gadolinium copper germanide (Gd3Cu4Ge4) (Immm) by r2SCAN meta-GGA -> calculated VBM–CBM gap 0.00 eV
lithium tin selenide (Li2SnSe3) (Cc) by r2SCAN+rVV10 -> mass density 4.05 g cm⁻³, decomposition energy (negative if stable) -7 meV/atom, atomisation energy per atom 3.42 eV atom⁻¹; vs measured: Li2SnSe3 (monoclinic): density 4.078 g/cm³ (single crystal, calculated from X-ray cell)
Be4AlC2N (P-3m1) by r2SCAN meta-GGA -> ΔEf -0.27 eV atom⁻¹
mercury gallium chromium chloride (HgGa2CrCl8) (P-1) by r2SCAN+U -> ΔEf -1.16 eV atom⁻¹
NbLi2Se2Br (P-6m2) by HSE06+D3 -> calculated smallest direct gap 1.66 eV, mass density 5.60 g cm⁻³
manganese vanadium oxide (MnVO3) (Cc) by r2SCAN+U -> calculated smallest direct gap 0.66 eV
CaB2O2F4 (Fdd2) by GGA-PBE -> ΔEf -3.04 eV atom⁻¹
LiBaSb (I41md) by HSEsol -> calculated smallest direct gap 1.42 eV, calculated band gap with SOC 1.26 eV, mass density 4.75 g cm⁻³, decomposition energy (negative if stable) 63 meV/atom
cesium silver gallium bromide (Cs2AgGaBr6) (I-42m) by HSEsol -> calculated VBM–CBM gap 4.20 eV
palladium chromium oxide (Pd2CrO5) (C2/m) by r2SCAN meta-GGA -> average volume per atom 15.2 Å³/atom
romanechite-type Mn5Na2O10 by r2SCAN+U -> magnetic moment per atom 0.29 μB per atom
V-Co-Pt compound VCo5Pt2 (Amm2) by r2SCAN meta-GGA -> average volume per atom 12.2 Å³/atom
Li-Mo-Ga compound Li2Mo5Ga (P4/mmm) by GGA-PBE -> mass density 7.79 g cm⁻³, atomisation energy per atom 4.55 eV atom⁻¹, total DOS at the Fermi energy 0.78 per eV per atom
Rb3YF6 (I4/m) by HSE06 hybrid DFT -> calculated smallest direct gap 8.26 eV
ordered K0.5Li0.5NdMo2O8 (C2/c) by r2SCAN+rVV10 -> mass density 4.98 g cm⁻³, decomposition energy (negative if stable) -13 meV/atom
Mn3Al8O18 (P2/c) by r2SCAN+U (remark: the magnetic order is undecided) -> maximum on-site magnetic moment 2.60 μ_B, saturation magnetisation μ_0M_s 0.14 T, min(E_non-FM) − EFM -8 meV per magnetic atom